P on Se's site in MgZn7Se8 [F-43m] (an ordered alloy, on the 16e site with 3 Zn + 1 Mg neighbours at a mean 2.47 Å, in the growth that favours it most, with chemical potentials relative to the elements of -0.4 eV for P and -1.5 eV for Se) was studied in r2SCAN with HSE06 band edges (remark: not checked against measurements), where its E_f(q = +2, EF = E_VBM) equals 1.41 eV, its E_f(q = +1, EF = E_VBM) equals 1.34 eV, its E_f(q = -1, EF = E_VBM) equals 2.04 eV and its formation energy for EF in the middle of the band gap equals 0.80 eV. Au at an interstitial site (Au_i) in HZO [P21, no. 4] (ordered phase of the alloy, optimal growth conditions for incorporation, Au chemical potential 0 eV relative to its elemental reference) was studied in r2SCAN with HSE06 band edges (remark: a lower state may be missing; an unsure finite-size correction; not checked against measurements), where its E_f(q = +4, EF = E_VBM) equals 0.36 eV. N on O's site in HfSiO4 [I41/amd] (with the pure elements as reservoirs) was studied in HSE06 (remark: an unsure finite-size correction; not checked against measurements), where its E_f(q = +5, EF = E_VBM) equals -1.04 eV. Within r2SCAN with HSE06 band edges, Rh on the Ti site (RhTi) in tetragonal PTO [P4mm, no. 99] (dopant-favourable growth limit, (Δμ_Rh, Δμ_Ti) = (-0.62, -7.84) eV with respect to the elements) (remark: a lower state may be missing; not checked against measurements) is found to have an E_f(q = -2, EF = E_VBM) of 4.55 eV and an E_f(q = -3, EF = E_VBM) of 7.36 eV. Within r2SCAN+rVV10 with HSE06 band edges, Se on the Te site (SeTe) in Bi3SbTe6 [R-3m, no. 166] (ordered alloy, substitution at a 3a site surrounded by 6 bismuth atoms on average 3.26 Å away, grown to best favour this substitution, with selenium and tellurium chemical potentials of -0.37 and 0 eV referenced to the pure elements) (remark: not checked against measurements) is found to have an E_f(q = 0, EF = E_VBM) of 0.10 eV and a formation energy for EF in the middle of the band gap of 0.10 eV. Within r2SCAN+rVV10 with HSE06 band edges, Na on the Al site (NaAl) in GaAlSb2 [P-4m2, no. 115] (chemically ordered alloy, growth conditions giving the lowest formation energy, Δμ(Na) = -0.88 eV, Δμ(Al) = -0.48 eV with respect to elemental Na and Al) (remark: not checked against measurements) is found to have an E_f(q = 0, EF = E_VBM) of 2.79 eV, an E_f(q = -1, EF = E_VBM) of 2.87 eV, an E_f(q = -2, EF = E_VBM) of 3.29 eV and a formation energy for EF in the middle of the band gap of 2.20 eV. Within r2SCAN with HSE06 band edges, Ce on the Nb site (CeNb) in B-niobium(V) oxide [C2/c, no. 15] (dopant-favourable growth limit, (Δμ_Ce, Δμ_Nb) = (-8.97, -7.36) eV with respect to the elements) (remark: not checked against measurements) is found to have an E_f(q = +3, EF = E_VBM) of -1.28 eV, an E_f(q = +2, EF = E_VBM) of -0.03 eV, an E_f(q = +1, EF = E_VBM) of 1.30 eV, an E_f(q = 0, EF = E_VBM) of 2.92 eV, an E_f(q = -1, EF = E_VBM) of 3.88 eV and an E_f(q = -2, EF = E_VBM) of 7.49 eV. Bi on the Y site (BiY) in rhombohedral yttrium oxyfluoride (dopant-favourable growth limit, (Δμ_Bi, Δμ_Y) = (0, -6.71) eV with respect to the elements) was studied in r2SCAN with HSE06 band edges (remark: not checked against measurements), where its E_f(q = +2, EF = E_VBM) equals -2.08 eV, its E_f(q = +1, EF = E_VBM) equals -1.10 eV, its E_f(q = 0, EF = E_VBM) equals 0.23 eV and its formation energy for EF in the middle of the band gap equals 0.23 eV. P on Be's site in wurtzite BeO [P63mc] (in the growth that favours it most, with chemical potentials relative to the elements of 0 eV for P and -2.5 eV for Be) was studied in r2SCAN with HSE06 band edges (remark: an unsure finite-size correction; not checked against measurements), where its E_f(q = -4, EF = E_VBM) equals 37.29 eV and its E_f(q = -5, EF = E_VBM) equals 45.58 eV. Gd on Zr's site in monoclinic ZrO2 [P21/c] (in the growth that favours it most, with chemical potentials relative to the elements of -7.91 eV for Gd and -9.04 eV for Zr) was studied in r2SCAN with HSE06 band edges (remark: the guest's 4f shell is frozen; not checked against measurements), where its E_f(q = +1, EF = E_VBM) equals 1.22 eV. Mn on Zn's site in Zn4SeS3 [P-43m] (an ordered alloy, in the growth that favours it most, with chemical potentials relative to the elements of -2.07 eV for Mn and -1.65 eV for Zn) was studied in r2SCAN with HSE06 band edges (remark: not converged with the cell's size; not checked against measurements), where its E_f(q = +1, EF = E_VBM) equals 0.03 eV. Within HSE06, La on the Ga site (LaGa) in indium gallium zinc oxide [R3m, no. 160] (μi = μi(pure element) for every species) (remark: a hybrid suits this metal reservoir poorly; not checked against measurements) is found to have an E_f(q = +2, EF = E_VBM) of -2.26 eV. Mn on Zr's site in Pb2ZrTiO6 [R3m] (with the pure elements as reservoirs) was studied in HSE06 (remark: a hybrid suits this metal reservoir poorly; not checked against measurements), where its E_f(q = -3, EF = E_VBM) equals 11.97 eV. Within r2SCAN with HSE06 band edges, Pb on the Ga site (PbGa) in Ga7AlAs8 [F-43m, no. 216] (ordered alloy, substitution at a 4a site surrounded by 4 arsenic atoms on average 2.46 Å away, grown to best favour this substitution, with lead and gallium chemical potentials of -0.18 and -0.9 eV referenced to the pure elements) (remark: not checked against measurements) is found to have an E_f(q = +1, EF = E_VBM) of 0.20 eV, an E_f(q = 0, EF = E_VBM) of 1.47 eV, an E_f(q = -1, EF = E_VBM) of 3.09 eV and a formation energy for EF in the middle of the band gap of 0.94 eV. Nb on Ge's site in α-GeSe [Pnma] (in the growth that favours it most, with chemical potentials relative to the elements of -2.13 eV for Nb and 0 eV for Ge) was studied in r2SCAN+rVV10 with HSE06 band edges (remark: the defect may not keep this charge in a larger cell; not checked against measurements), where its E_f(q = -3, EF = E_VBM) equals 6.38 eV. Within r2SCAN+rVV10 with HSE06 band edges, Na on the Ge site (NaGe) in Ge4Se3S [P-1, no. 2] (ordered alloy, site 2i, 1 × S + 2 × Se at ⟨d⟩ = 2.53 Å, defect-favouring growth conditions, Δμ(Na) = -2.17 eV and Δμ(Ge) = 0 eV vs. the elements) (remark: not checked against measurements) is found to have an E_f(q = -1, EF = E_VBM) of 1.06 eV and a formation energy for EF in the middle of the band gap of 0.33 eV. Within HSE06, Bi on the S site (BiS) in orthorhombic antimony sulfide (Wyckoff 4c, CN = 3 (Sb), d_avg = 2.75 Å, μi = μi(elemental phase)) (remark: not checked against measurements) is found to have an E_f(q = +5, EF = E_VBM) of -1.68 eV, an E_f(q = +3, EF = E_VBM) of -0.85 eV and an E_f(q = -1, EF = E_VBM) of 2.73 eV. Interstitial Ru in cubic La2O3 [Ia-3] (in the growth that favours it most, with chemical potentials relative to the elements of 0 eV for Ru) was studied in r2SCAN with HSE06 band edges (remark: a lower state may be missing; an unsure finite-size correction; not checked against measurements), where its E_f(q = +5, EF = E_VBM) equals -6.31 eV and its E_f(q = +4, EF = E_VBM) equals -5.41 eV. Within r2SCAN with HSE06 band edges, Ca on the W site (CaW) in tungsten(VI) oxide [P21/c, no. 14] (dopant-favourable growth limit, (Δμ_Ca, Δμ_W) = (-6.87, -5.96) eV with respect to the elements) (remark: not checked against measurements) is found to have an E_f(q = -2, EF = E_VBM) of 9.89 eV and a formation energy for EF in the middle of the band gap of 6.78 eV. Interstitial Pd in MgZn3Se4 [P-43m] (an ordered alloy, in the growth that favours it most, with chemical potentials relative to the elements of -0.17 eV for Pd) was studied in r2SCAN with HSE06 band edges (remark: a lower state may be missing; not checked against measurements), where its E_f(q = +2, EF = E_VBM) equals 0.51 eV, its E_f(q = +1, EF = E_VBM) equals 0.72 eV, its E_f(q = 0, EF = E_VBM) equals 1.55 eV, its E_f(q = -1, EF = E_VBM) equals 5.02 eV and its formation energy for EF in the middle of the band gap equals 1.55 eV. Within HSE06, Pd on the Al site (PdAl) in Al7BN8 [Cm, no. 8] (ordered alloy, 4-fold N-coordinated 4b site, mean host bond length 1.90 Å, pure-element chemical potentials) (remark: a hybrid suits this metal reservoir poorly; not checked against measurements) is found to have an E_f(q = -2, EF = E_VBM) of 11.87 eV and an E_f(q = -3, EF = E_VBM) of 15.49 eV. Rh on Y's site in YAG (Y3Al5O12) [Ia-3d] (with the pure elements as reservoirs) was studied in HSE06 (remark: a hybrid suits this metal reservoir poorly; not checked against measurements), where its E_f(q = -2, EF = E_VBM) equals 16.99 eV. Pt at an interstitial site (Pt_i) in zircon-type ZrSiO4 (μi = μi(pure element) for every species) was studied in HSE06 (remark: a lower state may be missing; a hybrid suits this metal reservoir poorly; not checked against measurements), where its E_f(q = 0, EF = E_VBM) equals 6.15 eV, its E_f(q = -2, EF = E_VBM) equals 16.19 eV and its E_f(q = -3, EF = E_VBM) equals 22.49 eV. B at an interstitial site (B_i) in InAlP2 [P-4m2, no. 115] (optimal growth conditions for doping, B at -0.25 eV on a chemical-potential scale where the pure element is 0) was studied in r2SCAN with HSE06 band edges (remark: a lower state may be missing; not checked against measurements), where its E_f(q = +3, EF = E_VBM) equals 1.86 eV, its E_f(q = +2, EF = E_VBM) equals 2.38 eV, its E_f(q = +1, EF = E_VBM) equals 2.75 eV, its E_f(q = 0, EF = E_VBM) equals 4.20 eV, its E_f(q = -1, EF = E_VBM) equals 5.99 eV and its E_f(q = -2, EF = E_VBM) equals 8.15 eV. Zr on the Al site (ZrAl) in InAl3P4 [P-43m, no. 215] (chemically ordered alloy, growth conditions giving the lowest formation energy, Δμ(Zr) = -2.37 eV, Δμ(Al) = -0.74 eV with respect to elemental Zr and Al) was studied in r2SCAN with HSE06 band edges + a polaron self-interaction correction (remark: not checked against measurements), where its E_f(q = 0, EF = E_VBM) equals 2.47 eV. Te on Se's site in monoclinic As2Se3 [P21/c] (on the 4e site with 2 As neighbours at a mean 2.45 Å, in the growth that favours it most, with chemical potentials relative to the elements of -0.01 eV for Te and -0.23 eV for Se) was studied in r2SCAN+rVV10 with HSE06 band edges (remark: the defect may not keep this charge in a larger cell; not checked against measurements), where its E_f(q = +1, EF = E_VBM) equals 0.14 eV, its E_f(q = -1, EF = E_VBM) equals 2.17 eV and its E_f(q = -2, EF = E_VBM) equals 4.39 eV. Li at an interstitial site (Li_i) in rhombohedral BTO (optimal growth conditions for doping, Li at -0.41 eV on a chemical-potential scale where the pure element is 0) was studied in r2SCAN with HSE06 band edges (remark: a lower state may be missing; not checked against measurements), where its E_f(q = +1, EF = E_VBM) equals -2.14 eV and its formation energy for EF in the middle of the band gap equals -0.16 eV. Ce on the Ta site (CeTa) in Aurivillius-phase SBT [Cmc21, no. 36] (dopant-favourable growth limit, (Δμ_Ce, Δμ_Ta) = (-8.97, -8.93) eV with respect to the elements) was studied in r2SCAN with HSE06 band edges (remark: not checked against measurements), where its E_f(q = +1, EF = E_VBM) equals 1.29 eV, its E_f(q = -1, EF = E_VBM) equals 3.39 eV and its formation energy for EF in the middle of the band gap equals 1.50 eV. Interstitial As in MgZnSe2 [P-4m2] (an ordered alloy, in the growth that favours it most, with chemical potentials relative to the elements of 0 eV for As) was studied in r2SCAN+rVV10 with HSE06 band edges (remark: a lower state may be missing; the guest may have taken a host atom's site; an unsure finite-size correction; not checked against measurements), where its E_f(q = +3, EF = E_VBM) equals 0.31 eV. Within r2SCAN+rVV10 with HSE06 band edges, K on the Hf site (KHf) in CdI2-type hafnium disulphide (dopant-favourable growth limit, (Δμ_K, Δμ_Hf) = (-2.61, -5.1) eV with respect to the elements) (remark: not checked against measurements) is found to have an E_f(q = +1, EF = E_VBM) of 3.32 eV and an E_f(q = -1, EF = E_VBM) of 4.52 eV. Within r2SCAN with HSE06 band edges, Au on the Li site (AuLi) in rhombohedral LN [R3c, no. 161] (dopant-favourable growth limit, (Δμ_Au, Δμ_Li) = (0, -3.24) eV with respect to the elements) (remark: an unsure finite-size correction; not checked against measurements) is found to have an E_f(q = +4, EF = E_VBM) of -6.34 eV. Within r2SCAN+rVV10 with HSE06 band edges, vanadium on the Bi site in BiSbTe3 [P2/m, no. 10] (chemically ordered alloy, growth conditions giving the lowest formation energy, Δμ(V) = -1.22 eV, Δμ(Bi) = -0.34 eV with respect to elemental V and Bi) (remark: an unsure finite-size correction; not checked against measurements) is found to have an E_f(q = +2, EF = E_VBM) of 1.15 eV, an E_f(q = 0, EF = E_VBM) of 0.57 eV, an E_f(q = -1, EF = E_VBM) of 0.67 eV and a formation energy for EF in the middle of the band gap of 0.37 eV.